DFT results

tetragonal HfO7SnSr3 (I4mm) / MACE-MPA-0+D3(BJ) (machine-learned potential) / isotropic shear modulus μ (Hill approximation) 77.99 GPa / Hill-averaged Young's modulus 196.8 GPa / stiffness matrix element C11 272.7 GPa / stiffness matrix element C12 56.17 GPa / stiffness matrix element C13 79.18 GPa / stiffness matrix element C33 263.7 GPa